| compound | system | theory | remark | result |
|---|---|---|---|---|
| amorphous InGaO_x (In/Ga = 1/2) | H atom (neighbours Ga at 1.54 Å (which has 3 O), Ga at 2.08 Å (4 O); nearest O at 2.28 and 2.47 Å) at an O vacancy with one H 3.7 Å away (charge 0; as H on metal; the missing O was bonded to 3 Ga; the metals nearest to the vacant site are Ga at 1.7 Å, In at 2.2 Å, In at 2.3 Å, In at 3.0 Å and Ga at 3.4 Å) | r2SCAN | not checked against measurements; a learned potential made the glass; this form is never the stable one in HSE06 | ¹H a_iso 11.6 MHz; smallest-magnitude principal value of the ¹H hyperfine tensor 10.1 MHz; ¹H hyperfine coupling tensor principal component (intermediate in magnitude) 10.8 MHz; strongest principal hyperfine coupling to the hydrogen-1 nucleus 14.0 MHz |
| amorphous InZnO_x (In/Zn = 1/3) | H atom (neighbours Zn at 1.66 Å (which has 3 O), Zn at 1.67 Å (3 O); nearest O at 2.72 and 2.85 Å) at an O vacancy holding one H (charge 0; as H on metal; the missing O was bonded to 4 Zn; nearest metals Zn at 1.9 Å, Zn at 2.1 Å, Zn at 2.1 Å, Zn at 2.7 Å and Zn at 3.3 Å) | r2SCAN | not checked against measurements; a learned potential made the glass; the structure isn't a minimum in HSE06; it may ionize in a larger cell; this form is never the stable one in HSE06 | ¹H a_iso 8.8 MHz; smallest-magnitude principal value of the ¹H hyperfine tensor 8.1 MHz; ¹H hyperfine coupling tensor principal component (intermediate in magnitude) 8.3 MHz; strongest principal hyperfine coupling to the hydrogen-1 nucleus 10.0 MHz |
| a-InGaZnO (In:Ga:Zn = 5:1:6) | H atom (neighbours Zn at 1.58 Å (which has 3 O), In at 2.00 Å (4 O); nearest O at 2.45 and 2.76 Å) at an O vacancy holding one H (charge 0; as H on metal; the missing O was bonded to 2 In and 2 Zn; nearest metals In at 1.7 Å, In at 2.1 Å, Zn at 2.5 Å, Zn at 2.7 Å and Zn at 2.9 Å) | r2SCAN | not checked against measurements; a learned potential made the glass; it may ionize in a larger cell; this form is never the stable one in HSE06 | ¹H a_iso 69.8 MHz; smallest-magnitude principal value of the ¹H hyperfine tensor 65.7 MHz; ¹H hyperfine coupling tensor principal component (intermediate in magnitude) 66.0 MHz; strongest principal hyperfine coupling to the hydrogen-1 nucleus 77.8 MHz |
| a-InGaZnO (In:Ga:Zn = 1:4:1) | H atom (neighbours Ga at 1.54 Å (which has 3 O); nearest O at 2.52 and 2.63 Å) at an O vacancy with one H 4.3 Å away (charge 0; as H on metal; the missing O was bonded to 3 Ga; the metals nearest to the vacant site are Ga at 1.7 Å, Zn at 2.0 Å, In at 2.1 Å, Ga at 3.1 Å and Zn at 3.4 Å) | HSE06 on r²SCAN geometries | not checked against measurements; a learned potential made the glass; this form is never the stable one in HSE06 | ¹H a_iso 2.4 MHz; smallest-magnitude principal value of the ¹H hyperfine tensor 1.7 MHz; ¹H hyperfine coupling tensor principal component (intermediate in magnitude) 1.7 MHz; strongest principal hyperfine coupling to the hydrogen-1 nucleus 3.8 MHz |
| a-InGaZnO (In:Ga:Zn = 2:1:1) | H atom (neighbours In at 2.02 Å (which has 5 O), Zn at 2.02 Å (3 O), In at 2.09 Å (4 O); nearest O at 2.43 and 2.54 Å) at an O vacancy with one H 2.0 Å away (charge 0; as H on metal; the missing O was bonded to 2 In and 2 Zn; the metals nearest to the vacant site are In at 2.1 Å, In at 2.2 Å, Zn at 2.2 Å, Zn at 2.4 Å and Zn at 3.4 Å) | r2SCAN | not checked against measurements; a learned potential made the glass; it may ionize in a larger cell; this form is never the stable one in HSE06 | ¹H a_iso 64.3 MHz; smallest-magnitude principal value of the ¹H hyperfine tensor 61.1 MHz; ¹H hyperfine coupling tensor principal component (intermediate in magnitude) 61.8 MHz; strongest principal hyperfine coupling to the hydrogen-1 nucleus 69.8 MHz |
| amorphous In-Ga-Zn oxide (In:Ga:Zn = 3:1:1) | H that isn't a hydroxyl's at an O vacancy holding one H (charge 0; with one electron trapped on metals) | LAK on r²SCAN geometries | not checked against measurements; a learned potential made the glass; such forms are almost never the stable ones; most sites may ionize in a larger cell; some sites aren't minima in HSE06; some sites have a separate and much higher structure than the next lower charge's | mean value of the isotropic ¹H hyperfine parameter over 12 sites 85 MHz; ¹H isotropic hyperfine coupling a_iso (lowest of 12 sites) 23 MHz; maximum isotropic hfc constant for ¹H (12 sites) 236 MHz; 1σ scatter of the ¹H Fermi contact coupling over 12 sites 56 MHz; ¹H Fermi-contact hyperfine coupling, mean of the 4 sites with 2 bonded In 78 MHz; ¹H Fermi-contact hyperfine coupling, mean of the 5 sites with 1 bonded In and 1 bonded Zn 106 MHz |
| amorphous InZnO_x (In/Zn = 1/2) | H atom (neighbours Zn at 1.65 Å (which has 4 O), In at 1.85 Å (4 O); nearest O at 2.57 and 2.69 Å) at an O vacancy with one H 2.4 Å away (charge 0; as H on metal; the missing O was bonded to 2 In and 1 Zn; the metals nearest to the vacant site are In at 1.8 Å, Zn at 1.8 Å, In at 2.4 Å, In at 3.1 Å and Zn at 3.7 Å) | r2SCAN | not checked against measurements; a learned potential made the glass; this form is never the stable one in HSE06 | ¹H a_iso 21.8 MHz; smallest-magnitude principal value of the ¹H hyperfine tensor 20.1 MHz; ¹H hyperfine coupling tensor principal component (intermediate in magnitude) 20.3 MHz; strongest principal hyperfine coupling to the hydrogen-1 nucleus 25.1 MHz |
| low-density non-crystalline InGaZnO4 (mass density 5.53 g/cm³) | H atom (neighbours Ga at 1.73 Å (which has 2 O), Zn at 1.78 Å (4 O), Zn at 2.24 Å (4 O); nearest O at 2.66 and 2.67 Å) at an O vacancy holding one H (charge 0; as H on metal; the missing O was bonded to 1 Ga and 2 Zn; nearest metals Zn at 1.6 Å, Zn at 1.8 Å, Ga at 2.2 Å, Zn at 3.3 Å and Ga at 3.3 Å) | r2SCAN | not checked against measurements; a learned potential made the glass; this form is never the stable one in HSE06 | ¹H a_iso 107 MHz; smallest-magnitude principal value of the ¹H hyperfine tensor 102 MHz; ¹H hyperfine coupling tensor principal component (intermediate in magnitude) 103 MHz; strongest principal hyperfine coupling to the hydrogen-1 nucleus 115 MHz |
| amorphous InZnO_x (In/Zn = 1/5) | H atom (neighbours Zn at 1.57 Å (which has 3 O), Zn at 1.74 Å (3 O); nearest O at 2.41 and 2.48 Å) at an O vacancy with one H 2.0 Å away (charge 0; as H on metal; the missing O was bonded to 4 Zn; the metals nearest to the vacant site are Zn at 1.9 Å, Zn at 1.9 Å, Zn at 2.3 Å, Zn at 2.4 Å and Zn at 3.4 Å) | LAK on r²SCAN geometries | not checked against measurements; a learned potential made the glass; it may ionize in a larger cell; this form is never the stable one in HSE06 | ¹H a_iso 48.8 MHz; smallest-magnitude principal value of the ¹H hyperfine tensor 46.6 MHz; ¹H hyperfine coupling tensor principal component (intermediate in magnitude) 47.2 MHz; strongest principal hyperfine coupling to the hydrogen-1 nucleus 52.5 MHz |
| amorphous In-Zn oxide (In:Zn = 5:1) | H atom (neighbours In at 1.82 Å (which has 6 O), In at 2.24 Å (4 O), In at 2.26 Å (5 O); nearest O at 2.27 and 2.41 Å) at an O vacancy with one H 2.3 Å away (charge 0; as H on metal; the missing O was bonded to 3 In; the metals nearest to the vacant site are In at 1.9 Å, In at 2.1 Å, In at 2.2 Å, In at 2.9 Å and In at 3.3 Å) | LAK on r²SCAN geometries | not checked against measurements; a learned potential made the glass; it may ionize in a larger cell; this form is never the stable one in HSE06 | ¹H a_iso 80.5 MHz; smallest-magnitude principal value of the ¹H hyperfine tensor 77.8 MHz; ¹H hyperfine coupling tensor principal component (intermediate in magnitude) 78.9 MHz; strongest principal hyperfine coupling to the hydrogen-1 nucleus 84.6 MHz |
| amorphous GaZnO_x (Ga/Zn = 1/1) | H atom (neighbours Ga at 1.66 Å (which has 3 O), Ga at 1.83 Å (3 O); nearest O at 2.61 and 2.65 Å) at an O vacancy holding one H (charge 0; as H on metal; the missing O was bonded to 3 Ga; nearest metals Ga at 1.6 Å, Ga at 2.0 Å, Ga at 2.1 Å, Zn at 3.2 Å and Zn at 3.3 Å) | HSE06 on r²SCAN geometries | not checked against measurements; a learned potential made the glass; it may ionize in a larger cell; this form is never the stable one in HSE06 | ¹H a_iso 114 MHz; smallest-magnitude principal value of the ¹H hyperfine tensor 100 MHz; ¹H hyperfine coupling tensor principal component (intermediate in magnitude) 102 MHz; strongest principal hyperfine coupling to the hydrogen-1 nucleus 140 MHz |
| amorphous GaZnO_x (Ga/Zn = 1/2) | H atom (neighbours Ga at 1.67 Å (which has 4 O), Zn at 1.75 Å (3 O); nearest O at 2.75 and 2.92 Å) at an O vacancy holding one H (charge 0; as H on metal; the missing O was bonded to 2 Ga and 1 Zn; nearest metals Zn at 1.7 Å, Ga at 2.1 Å, Ga at 2.1 Å, Ga at 3.4 Å and Zn at 3.4 Å) | LAK on r²SCAN geometries | not checked against measurements; a learned potential made the glass; it may ionize in a larger cell; this form is never the stable one in HSE06 | ¹H a_iso 48.6 MHz; smallest-magnitude principal value of the ¹H hyperfine tensor 39.8 MHz; ¹H hyperfine coupling tensor principal component (intermediate in magnitude) 41.2 MHz; strongest principal hyperfine coupling to the hydrogen-1 nucleus 64.8 MHz |
| amorphous Ga-Zn oxide (Ga:Zn = 1:5) | H atom (neighbours Zn at 1.67 Å (which has 3 O), Zn at 1.69 Å (3 O); nearest O at 2.79 and 2.87 Å) at an O vacancy holding one H (charge 0; as H on metal; the missing O was bonded to 1 Ga and 2 Zn; nearest metals Ga at 1.8 Å, Zn at 1.9 Å, Zn at 1.9 Å, Zn at 3.2 Å and Zn at 3.3 Å) | HSE06 on r²SCAN geometries | not checked against measurements; a learned potential made the glass; it may ionize in a larger cell; this form is never the stable one in HSE06 | ¹H a_iso 126 MHz; smallest-magnitude principal value of the ¹H hyperfine tensor 122 MHz; ¹H hyperfine coupling tensor principal component (intermediate in magnitude) 123 MHz; strongest principal hyperfine coupling to the hydrogen-1 nucleus 134 MHz |
| a-InGaZnO (In:Ga:Zn = 1:1:2) | H atom (neighbours Ga at 1.79 Å (which has 3 O), In at 1.92 Å (4 O); nearest O at 2.75 and 2.82 Å) at an O vacancy holding one H (charge 0; as H on metal; the missing O was bonded to 1 In, 1 Ga and 1 Zn; nearest metals In at 2.0 Å, Zn at 2.2 Å, Ga at 2.4 Å, Zn at 3.1 Å and Zn at 3.2 Å) | HSE06 on r²SCAN geometries | not checked against measurements; a learned potential made the glass; it may ionize in a larger cell; this form is never the stable one in HSE06 | ¹H a_iso 6.7 MHz; smallest-magnitude principal value of the ¹H hyperfine tensor -2.1 MHz; ¹H hyperfine coupling tensor principal component (intermediate in magnitude) -3.4 MHz; strongest principal hyperfine coupling to the hydrogen-1 nucleus 25.6 MHz |
| a-InGaZnO (In:Ga:Zn = 3:2:1) | H atom (neighbours Ga at 1.57 Å (which has 3 O), Zn at 1.95 Å (4 O); nearest O at 2.36 and 2.57 Å) at an O vacancy with one H 3.3 Å away (charge 0; as H on metal; the missing O was bonded to 1 Ga and 3 Zn; the metals nearest to the vacant site are Ga at 1.7 Å, In at 1.9 Å, Zn at 2.2 Å, Ga at 3.3 Å and In at 3.8 Å) | HSE06 on r²SCAN geometries | not checked against measurements; a learned potential made the glass; this form is never the stable one in HSE06 | ¹H a_iso 5.4 MHz; smallest-magnitude principal value of the ¹H hyperfine tensor 4.0 MHz; ¹H hyperfine coupling tensor principal component (intermediate in magnitude) 4.3 MHz; strongest principal hyperfine coupling to the hydrogen-1 nucleus 8.0 MHz |